Simulation summary

Y4Ga2O (I4/mmm), (100) surface, 9.0 Å film by r²SCAN+D3(BJ) (remark: doubtful: the cells may differ in a second way, such as a distortion that only some of them made, so their differences needn't come from the stated change) => surface energy 1.3 J/m²
Hf₄NiSn(101) surface (P4/mcc), d_slab = 6.3 Å by PBEsol => surface energy 1.8 J/m²
Ca₂CuNi(11-20) surface (R3m), d_slab = 8.1 Å by r2SCAN => surface energy 0.9 J/m²
RhTa(101) surface (P4/mmm), d_slab = 9.1 Å by HISS+SOC (remark: doubtful: it includes the strain energy of another functional's geometry) => surface energy 2.7 J/m²
Sc5RuPd4 (P4/mmm), (110) surface, 9.1 Å film by vdW-DF-C09 (remark: doubtful: it includes the strain energy of another functional's geometry) => surface energy 1.8 J/m²
GaMnRh₂(110) surface (Fm-3m), d_slab = 6.3 Å by PET-OMat-S (machine-learned potential) => surface energy 1.8 J/m²
Ga₄LaSc₂(100) surface (Immm), d_slab = 6.1 Å by r2SCAN => surface energy 1.3 J/m²
Al₂Cu₃(10-11) surface (R-3m), d_slab = 7.0 Å by PET-MAD-S 1.6 (machine-learned potential) => surface energy 1.4 J/m²